Calculated properties

The (111) surface of Pb3SnTe4 (P4/mmm) (ending in PbTe over SnTe, from the bulk band edges) was studied in HSE06, where its ionization potential equals 4.3 eV.
Within r²SCAN, a (100)-oriented surface of cubic VIrGe (vanadium iridium germanide) (F-43m) (VGe termination above Ir, from the bulk band edges) is found to have an ionization potential of 4.5 eV.
Within r²SCAN, a (11-1)-oriented surface of monoclinic Cu2HgSiSe3S (Cm) (half a plane of Hg termination above Se, from the bulk band edges) is found to have an ionization potential of 4.8 eV.
The (01-1) surface of Gd3CuO6 (P-1) (ending in half a plane of CuO2 over GdO, from the bulk band edges) was studied in HSE06, where its ionization potential equals 6.7 eV.